Ti3MoN2 [Imm2], neutral Mo-on-Ti antisite (site 3 of 3), under -3% of biaxial strain in the (001) plane ({001} on the underlying tetragonal axes), 30-atom cell by DFT-r2SCAN → N(E) within ~0.4 eV of E_F 0.633 states/eV per atom